Task: estimate the GGA-PBEsol result for hexagonal VReB4(11-20) surface (P-6m2) (7.1 Å slab).
Answer: DOS within ~0.2 eV of E_F 0.434 states/eV per atom